DFT results

According to r²SCAN, PuPtGeH [P-6m2] has a heat of formation of -0.77 eV/atom.
At the r²SCAN level, Co2NiPdAl4 [R-3m] shows a heat of formation of -0.64 eV/atom.
At the r²SCAN level, PdCu4Al2 [I4/mmm] shows a heat of formation of -0.33 eV/atom.
According to r²SCAN+rVV10, Eu3Ge2As4 [P21/c] has a heat of formation of -0.99 eV/atom.